Simulation summary

ordered Mg0.25Hg0.75S (P-43m), Na_i center; a hydrogen-like model (on r²SCAN+rVV10's band mass) (remark: a hydrogen-like estimate); E_C − E_D (DD-RSH-CAM): 0.01 eV; deepest defect level from the nearest band edge (DD-RSH-CAM): 0.01 eV
Tl2GeTeO6 (R3), Cd_i center; the study of a defect in DD-RSH-CAM (with r²SCAN+rVV10's lattice and size correction); E_C − E_D (DD-RSH-CAM): 2.48 eV; deepest defect level from the nearest band edge (DD-RSH-CAM): 1.49 eV
ordered Mg0.5Cd0.5SiAs2 (I-4), Al_i center; the study of a defect in DD-RSH-CAM (with r²SCAN's lattice and size correction); E_C − E_D (DD-RSH-CAM): 0.33 eV; defect acceptor ionization energy E_A − E_V from DD-RSH-CAM: 1.61 eV; deepest defect level from the nearest band edge (DD-RSH-CAM): 0.93 eV
monoclinic As2Se3 (P2_1/c), Zn_i center; the study of a defect in DD-RSH-CAM (with r²SCAN+rVV10's lattice and size correction); E_C − E_D (DD-RSH-CAM): 0.83 eV; deepest defect level from the nearest band edge (DD-RSH-CAM): 0.83 eV
zinc-blende InP (F-43m), P on In's site; the study of a defect in DD-RSH-CAM (with r²SCAN+rVV10's lattice and size correction); E_C − E_D (DD-RSH-CAM): 0.26 eV; deepest defect level from the nearest band edge (DD-RSH-CAM): 0.48 eV
InSiTe3 (P-31m), Se_i center; the study of a defect in DD-RSH-CAM (with r²SCAN+rVV10's lattice and size correction); E_C − E_D (DD-RSH-CAM): 0.47 eV; deepest defect level from the nearest band edge (DD-RSH-CAM): 0.50 eV
CuAu-ordered GaAs0.5P0.5, Pd_i center; the study of a defect in DD-RSH-CAM (in r²SCAN's lattice); E_C − E_D (DD-RSH-CAM): 1.76 eV; deepest defect level from the nearest band edge (DD-RSH-CAM): 0.15 eV
alpha-ZnP2 (P43212), interstitial N; the study of a defect in DD-RSH-CAM (with r²SCAN's lattice and size correction); E_C − E_D (DD-RSH-CAM): 1.50 eV; defect acceptor ionization energy E_A − E_V from DD-RSH-CAM: 1.25 eV; deepest defect level from the nearest band edge (DD-RSH-CAM): 0.93 eV